1. TiN (100), bare, bis(ethylbenzene)molybdenum adsorbed on a full inhibitor layer of 3-hexyne (bound by hexyne → C6H9* + ½ H2; 2.8 per nm²), less one molecule per cell,, slab cell with a surface area of 1.78 nm²: r2SCAN+rVV10 (remark: not checked against measurements; a structure isn't fully relaxed) molecular adsorption energy (negative if bound) -1.05 eV
2. a-Al2O3 with an OH site density of 7.2 sites/nm², bis(ethylcyclopentadienyl)ruthenium adsorbed on a full inhibitor layer of acetic acid (bound by AcOH + OH* → C2H3O2* + H2O; 5.4 per nm²), slab cell with a surface area of 1.11 nm²: optB88-vdW//r2SCAN+rVV10 (remark: not checked against measurements; crowded by its periodic images; one patch of a glass that a learned potential made; the reference layer relaxed to a lower form; the slab has a lower form) molecular adsorption energy (negative if bound) -1.05 eV
3. β-Si3N4(0001) slab carrying 6.0 OH and 6.0 NH surface groups per nm², H2O adsorbed on a full inhibitor layer of bis(dimethylamino)dimethylsilane (bound by SiMe2(NMe2)2 + H* → SiC4H12N* + C2H7N; 2.0 per nm²), slab cell with a surface area of 1.50 nm²: optB88-vdW//r2SCAN+rVV10 (remark: r2SCAN+rVV10 missed its lab check on layers' densities and losses; the slab has a lower form) molecular adsorption energy (negative if bound) -0.40 eV
4. bare W(110) slab, bis(tert-butylimido)bis(dimethylamido)molybdenum adsorbed on a full inhibitor layer of butanethiol (bound by BuSH → C4H9* + S* + ½ H2; 2.7 per nm²), less one molecule per cell,, slab cell with a surface area of 1.48 nm²: rev-vdW-DF2//r2SCAN+rVV10 (remark: not checked against measurements) molecular adsorption energy (negative if bound) -0.90 eV
5. bare Mo(110) slab, (tert-butylimido)tris(dimethylamido)tantalum adsorbed, slab cell with a surface area of 1.12 nm²: RPBE//r2SCAN+rVV10 (remark: not checked against measurements) molecular adsorption energy (negative if bound) 0.00 eV
6. methylated amorphous SiO2 (a model of SiOCH), with 2.8 Si-CH3 and 1.4 OH per nm², tricarbonyl(2,3-dimethylbutadiene)ruthenium adsorbed on a full inhibitor layer of bis(dimethylamino)dimethylsilane (bound by SiMe2(NMe2)2 + H* → SiC4H12N* + C2H7N; 0.7 per nm²), 1.45 nm² cell: ωB97M-V//r2SCAN+rVV10 (remark: not checked against measurements; one patch of a glass that a learned potential made; the slab may have a lower form) molecular adsorption energy (negative if bound) -0.68 eV
7. bare amorphous HfO2, RuO4 adsorbed, 1.19 nm² cell: rev-vdW-DF2//r2SCAN+rVV10 (remark: this method missed its lab check on desorption; one patch of a glass that a learned potential made) molecular adsorption energy (negative if bound) -1.17 eV
8. bare Cu(111) slab, tetrakis(dimethylamido)hafnium adsorbed on a full inhibitor layer of methanesulfonic acid (bound by MeSO3H → CH3SO3* + ½ H2; 5.4 per nm²), slab cell with a surface area of 1.48 nm²: rev-vdW-DF2//r2SCAN+rVV10 (remark: not checked against measurements; the reference layer relaxed to a lower form) molecular adsorption energy (negative if bound) -0.54 eV